First-principles data

Within rev-vdW-DF2//r2SCAN+rVV10, the reaction Zr(NH3)* + 4 F* → Zr vacancy + ZrF4(NH3)(g) at a top Zr atom (originally bonded to already come out onto the surface, 6.4 Å from its site, and has 6 F) on fluorinated (-111) surface of monoclinic ZrO2 with 18.0 F atoms per nm² (reconstructed surface, 1.33 nm² cell) (remark: not checked against measurements; includes a rearrangement of the surface; the surface has many rebuilt forms, and lower ones may exist; the surface is metastable, as it has a lower form) is found to have an etch product desorption energy of 2.13 eV.